DFT results

tetragonal ZrAl$_{3}$, (100) face, film thickness 8.0 Å | DFT-PBE | D(E) averaged from about 0.2 eV below to about 0.2 eV above E$_{F}$ 0.521 states/eV per atom
Ga6PAs5 (space group P3m1), Be substituting for Ga (site 4 of 6), 1 in 18 | DFT-PBEsol | unit-cell edge length a 3.955 Å | length of lattice vector c 19.36 Å | ⟨d$_{NN}$⟩ (dopant site, 4-fold coordination) 2.259 Å | per-atom volume change ΔV/V$_{0}$ -1.613 %
ScGaN$_{2}$ (space group P3m1, #156), (11-20) face, film thickness 5.0 Å | DFT-r2SCAN | EA 2.70 eV
TiCs2PCl (space group P-6m2, no. 187), As-on-P substitution (As_P), 1 in 7 | DFT-PBEsol | D(E) averaged from about 0.4 eV below to about 0.4 eV above E$_{F}$ 0.562 states/eV per atom | spin polarization P close to the Fermi level 68.95 % | M$_{tot}$ per cell 13.29 Bohr magnetons | maximum site-projected spin moment 1.080 Bohr magnetons
GeSiS$_{4}$ (space group I-4, #82), As substituting for S, 1/20 substitution | DFT-PBE (remark: doubtful: it includes the strain energy of another functional's geometry) | ΔE$_{sub}$ 1.71 eV
TaSnS$_{2}$Se$_{2}$ (space group Pm, #6), nanosheet, layer count 1 | r2SCAN+D3(BJ)-ATM+SOC (remark: doubtful: it includes the strain energy of another functional's geometry) | E$_{form}$ -0.69 eV/atom
BaH2GeO4 (space group I-42d) | WC (remark: doubtful: it includes the strain energy of another functional's geometry) | E$_{form}$ -1.94 eV/atom
CsRbPdCl6 (space group F-43m) | DFT-PBEsol | mean atomic volume 27.9 Å³ per atom
Ta$_{2}$AgAl$_{5}$ (space group P4/mmm, #123), neutral antisite Ta on the Al sublattice (next to 8 Al and 4 Ta), 32 atoms per supercell, pure elements as reference | DFT-PBE | formation enthalpy 0.24 eV
A15 Nb3Sn (space group Pm-3n) | DFT-r2SCAN (remark: doubtful) | D(E) averaged from about 0.4 eV below to about 0.4 eV above E$_{F}$ 1.006 states/eV per atom
WMoTe$_{4}$, Sb substituting for Te (site 2 of 4) in a sheet, 1/24 substitution | DFT-PBE | D(E) averaged from about 0.4 eV below to about 0.4 eV above E$_{F}$ 0.289 states/eV per atom
beta-cristobalite SiO$_{2}$ (space group I-42d, #122), neutral vacancy on the Si sublattice, 24-atom cell, O-rich growth conditions | WC (remark: doubtful: it includes the strain energy of another functional's geometry) | formation enthalpy 8.11 eV
InAl$_{2}$P$_{3}$ (space group P3m1, #156), (11-20) face, film thickness 4.0 Å | DFT-PBEsol | specific surface energy 0.69 J/m2
Sr$_{4}$Hf$_{3}$ZrO$_{12}$ (space group P4/m, #83) | SevenNet-0 (machine-learned potential) | highest Gamma-point phonon wavenumber of the calculated cell 790.1 cm⁻¹ | ΔE$_{mix}$ vs. I4/mcm SrHfO$_{3}$ and I4/mcm SrZrO$_{3}$ -0.127 meV/atom
B$_{3}$N$_{2}$P (space group Cm, #8) | DFT (LDA) | D(E) averaged from about 0.2 eV below to about 0.2 eV above E$_{F}$ 0.215 states/eV per atom
In$_{3}$GaP$_{4}$ (space group P3m1, #156), neutral vacancy on the P sublattice (site 3 of 8), supercell of 48 atoms | DFT-PBEsol (remark: doubtful: the moment doesn't fit the electron count, so bands are partly filled on this k-mesh) | M$_{tot}$ per cell 0.556 Bohr magnetons | maximum site-projected spin moment 0.069 Bohr magnetons